First-principles data

r2SCAN run on intermetallic NiPd6Cu5 in Cmmm, No. 65 finished: net magnetization = 0.15 Bohr magnetons per atom
r2SCAN+U+rVV10 run on manganese rhenium oxide (MnRe2O8) in C2/m, No. 12 finished: net magnetization = 0.00 Bohr magnetons per atom
r2SCAN run on intermetallic VSn4 in Im-3m, No. 229 finished: net magnetization = 0.00 Bohr magnetons per atom
r2SCAN run on ScCrPd4Ga2 in P4/mmm finished: net magnetization = 0.00 Bohr magnetons per atom
r2SCAN run on CaZrFe2Si2C in Cm, No. 8 finished: net magnetization = 0.00 Bohr magnetons per atom
r2SCAN+rVV10 run on cesium bismuth protactinium selenide (Cs3Bi3PaSe8) in R-3m, No. 166 finished: net magnetization = 0.00 Bohr magnetons per atom
r2SCAN run on ThMn12-type YFe12 finished: net magnetization = 2.34 Bohr magnetons per atom
r2SCAN+U run on LaMnGeO5 in P-1, No. 2 finished: net magnetization = 0.00 Bohr magnetons per atom
r2SCAN+U run on barium scandium molybdenum oxide (Ba2ScMoO6) in I4/mmm, No. 139 finished: net magnetization = 0.00 Bohr magnetons per atom
r2SCAN+rVV10 run on calcium manganese telluride (Ca2MnTe3) in Cmcm, No. 63 finished: net magnetization = 0.00 Bohr magnetons per atom
r2SCAN run on intermetallic TaNi5Rh2 in Pbam, No. 55 finished: net magnetization = 0.41 Bohr magnetons per atom
r2SCAN+U run on copper cobalt oxide (Cu2Co3O8) in P-1, No. 2 finished: net magnetization = 0.00 Bohr magnetons per atom